First-principles data

According to r2SCAN, the ruthenium interstitial (Ru_{i}) in monoclinic hafnium oxide (net spin 1 μB at charge +1 and 0 μB at charge 0) (remark: such barriers missed their lab check, and real ones can be far lower) has a classical e⁻ capture barrier (CCD curve crossing, q_initial = +1) of 0.15 eV and a non-radiative electron-capture barrier by Marcus theory, starting from charge state +1 of 0.11 eV.